DFT results

crystal, case, functional, remark, result
"amorphous Si2N2O with 1.7 NH2, 3.4 OH and 3.4 NH per nm²", "reaction O-H* + SiHCl3 → O-SiHCl2* + HCl, 1.18 nm² cell", rev-vdW-DF2//r2SCAN+rVV10, not checked against measurements; its edge-sharing tetrahedra may be unusually reactive; one patch of a glass that a learned potential made; the adsorbed by-product has given its proton to another atom; the slab has a lower form, "ΔE, separated reactants → adsorbed products -1.21 eV; by-product desorption energy 0.72 eV"
the reaction Ti(NH2)Cl* → Ti(NH2)* + Cl* on N/Ti-terminated TiN(100), -, RPBE//rev-vdW-DF2, this method puts whole depositions too far uphill, ΔE of reaction with adsorbates at infinite separation 1.49 eV
reaction Al(N(CH3)2)2(EtCp)* → Al(N(CH3)2)2* + (EtCp)* on Al/Ir-terminated IrAl(110), -, optB88-vdW//rev-vdW-DF2, this method puts whole depositions too far uphill, ΔE of reaction with adsorbates at infinite separation -0.76 eV
otherwise adsorbate-free AlN(101̄0) surface, "reaction In(CH3)3(g) + NH2* → NH(In(CH3)2)* + CH4(g) (exchange with a surface group; the two bonds swap partners) at a surface Al atom, neighbouring N site occupied by H, cell area 1.23 nm²", ωB97M-V//r2SCAN+rVV10, not checked against measurements; other bonds change too; the reference surface relaxed to a lower form; the surface rearranged as it relaxed, "reaction energy after desorption of the gaseous product, relative to the separated reactants -1.57 eV; energy of reaction from isolated reactants to adsorbed products, before any product desorbs -1.89 eV; product desorption energy 0.31 eV"
bond scission in SiHN(CH₃)₂* yielding SiN(CH₃)₂* + H* on Si-terminated HfSi(210) (axes chosen so that b < c < a), -, rev-vdW-DF2, not checked against measurements, ΔE of reaction with adsorbates at infinite separation 0.22 eV
"methylated amorphous SiO2 (a model of SiOCH), with 2.8 Si-CH3 and 1.4 OH per nm²", "reaction O-H* + BuCHCH2 → O-(BuCHCH2·H)* (BuCHCH2 = 1-hexene), 1.45 nm² cell", rev-vdW-DF2//r2SCAN+rVV10, not checked against measurements; one patch of a glass that a learned potential made; the slab may have a lower form, "ΔE, separated reactants → adsorbed products -1.04 eV"
Mo(110) with 3.6 Cl/nm² on the terrace, "etch step *MoCl2 + *Cl → MoCl3(g) (the Mo is an adatom, and takes Cl from the terrace), surface area of 1.12 nm² per cell", r2SCAN+rVV10, not checked against measurements; other bonds change too, "energy change of the surface reaction up to the adsorbed products, without desorption 1.10 eV"
the reaction C2H2* → 2 CH* on Ru(10-11), -, rev-vdW-DF2, not checked against measurements, ΔE of reaction with adsorbates at infinite separation -1.20 eV
decomposition of Si₂* to 2 Si* on Al-terminated Al₃Ta(110), -, RPBE//rev-vdW-DF2, not checked against measurements, ΔE of reaction with adsorbates at infinite separation 0.65 eV
amorphous Hf2Si2O5N2, "reaction Hf-O + H2O → Hf-OH + H-O of one molecule with one Hf-O bond, at one 2.02 Å bond picked for a low transition state, with the attacked Hf bonded to 3 O and 2 N, and the leaving O to 3 Hf at angles of 122° and 133° to the bond", r2SCAN on r2SCAN+rVV10 geometries, the same calculation in r2SCAN+rVV10 missed its lab check on reaction energies; a learned potential made the glass; other bonds change too; the search is unsure in glasses with a metal; the attacked bond doesn't fully break, "ΔE_rxn (vs. free molecule + empty glass, negative = favourable) -1.78 eV"
clean Si(001)-2×1, "reaction C2H4(g) → C2H4* (addition to dangling bonds; one C atom bonds to each site) at neighbouring atoms of two dimers in one row (bare Si and bare Si), 2.36 nm² cell", r2SCAN+rVV10, "not checked against measurements; a state with two lone dangling bonds may have a lower, spin-polarized form", "reaction energy with the separated reactants as the zero of energy, to the product -2.28 eV"
CHCHC* dissociation into CHC* and CH* on Ir(111), -, RPBE//rev-vdW-DF2, not checked against measurements, ΔE of reaction with adsorbates at infinite separation 0.01 eV
the reaction CH3NH* → CH2NH* + H* on Al-terminated θ-CuAl2(001), -, optB88-vdW//rev-vdW-DF2, not checked against measurements, ΔE of reaction with adsorbates at infinite separation -0.05 eV
the reaction Al(C2H5)3I* → Al(C2H5)2I* + C2H5* on Al-terminated γ-TiAl(110), -, optB88-vdW//rev-vdW-DF2, this method puts whole depositions too far uphill, ΔE of reaction with adsorbates at infinite separation -0.27 eV
Al(CH₃)₃* dissociation into Al(CH₃)₂* and CH₃* on W(110), -, r2SCAN+rVV10//rev-vdW-DF2, this method puts whole depositions too far uphill, ΔE of reaction with adsorbates at infinite separation -0.70 eV
Al(CH₃)I* dissociation into AlI* and CH₃* on the Al/Sc-terminated Al₃Sc(111) surface, -, r2SCAN+rVV10//rev-vdW-DF2, this method puts whole depositions too far uphill, ΔE of reaction with adsorbates at infinite separation 0.28 eV